Simulation summary

| Crystal | System | Method | Remark | ΔE, separated reactants → adsorbed products [eV] |
|---|---|---|---|---|
| bare Cu(111) | reaction CoCp2 → Co(C5H5)* + C5H5* (CoCp2 = bis(cyclopentadienyl)cobalt), 0.88 nm² cell | r²SCAN+rVV10 | not checked against measurements | -1.71 |